DFT results

Within AM05, Ni2B (I4/mcm) is found to have a D(E) averaged from about 0.4 eV below to about 0.4 eV above EF of 0.614 states/eV per atom.
Neutral V_Bi in maldonite (Au2Bi) (24-atom cell) was studied in optB86b-vdW (remark: doubtful), where its D(E) averaged from about 0.4 eV below to about 0.4 eV above EF equals 0.336 states/eV per atom.
HfZrN2 (P-6m2) was studied in vdW-DF-C09, where its D(E) averaged from about 0.4 eV below to about 0.4 eV above EF equals 0.251 states/eV per atom.
Neutral V_Si (site 4 of 4) in TiTaSi4 (P21/m) (24-atom cell) was studied in PBE, where its D(E) averaged from about 0.4 eV below to about 0.4 eV above EF equals 0.332 states/eV per atom.
Pb_Nb (3-fold site) in Ta2NbN3 (P3) (1 in 6) was studied in r2SCAN, where its D(E) averaged from about 0.4 eV below to about 0.4 eV above EF equals 0.141 states/eV per atom.
Hf5C3N2 (R-3m) was studied in r2SCAN, where its D(E) averaged from about 0.4 eV below to about 0.4 eV above EF equals 0.215 states/eV per atom.
Within LAK, PtPd2NiSi2Ge2 (Pm) is found to have a D(E) averaged from about 0.4 eV below to about 0.4 eV above EF of 0.261 states/eV per atom.
Neutral V_C in Si2CGe (P-4m2) (32-atom cell) was studied in PBE, where its D(E) averaged from about 0.4 eV below to about 0.4 eV above EF equals 0.270 states/eV per atom.